DFT results

[rev-vdW-DF2] ReAg2Cl6 in R-3, sheet, 2 layers: E_vac − E_CBM = 5.68 eV
[DFT-r2SCAN] ZrTiPt2Se4Te4, sheet (remark: doubtful): E_vac − E_CBM = 4.58 eV
[DFT-r2SCAN] BiSbSeTe2 in R3m, sheet, 2 layers (remark: doubtful): E_vac − E_CBM = 4.32 eV
[DFT-PBEsol] ordered Sn0.25Ge0.75Te in Cm, #8, (010) face, 10.6 Å film: E_vac − E_CBM = 4.24 eV